- Hf2N2Po (space group C2/c): HSE06 hybrid DFT theoretical band gap 1.42 eV
- rhombohedral Bi2Sb2S3 (space group R-3m): r²SCAN+rVV10 elongation of the equilibrium shape 1, flatness of the equilibrium shape 2.88, share of the equilibrium shape on its main form of face 58 %, mean surface energy of the equilibrium shape 0.34 J/m², formation energy of a 5 nm particle -0.193 eV per atom
- Al4Ge3O12 (space group C2/c): HSE06 hybrid DFT theoretical band gap 5.48 eV
- BaGa2Se4 (space group Cccm): r2SCAN meta-GGA shear modulus 17 GPa, Young's modulus 43 GPa
- hexagonal Ba10V6O25 (barium vanadium oxide) (space group P-6), (10-12) face: r2SCAN meta-GGA (remark: perhaps lowered by a distortion) surface energy 0.61 J/m2
- Ba4Zr3TiO12 (space group Im-3m), (100) surface: r²SCAN+rVV10 (remark: from the mean of two faces 2.2 eV apart) semilocal electron affinity 1.79 eV, semilocal ionisation energy 4.90 eV
- tetragonal intermetallic TiNb3Al8 (space group I4/mmm): r2SCAN meta-GGA density 4.71 g/cm³, energy above competing phases 6 meV/atom, cohesive energy 4.85 eV/atom, states at Fermi level 0.22 per eV per atom
- Ti2Ni4Pd5Zn (space group P4/mmm): r2SCAN meta-GGA shear modulus 80 GPa, Young's modulus 212 GPa
- tetragonal intermetallic LaAgPb2(110) slab (space group P4/mmm): r2SCAN meta-GGA surface energy 0.73 J/m2
- orthorhombic BaTeS3 (space group Pnma): r2SCAN meta-GGA magnetic moment 0.00 μB/atom
- trigonal intermetallic WBe3 (space group P-3m1): r2SCAN meta-GGA magnetic moment 0.00 μB/atom
- rhombohedral Ta2Mo2O11 (tantalum molybdenum oxide) (space group R-3m): DD-r²SCANH with spin-orbit coupling excess of the least direct gap over the band gap by DD-r2SCANH 0.00 eV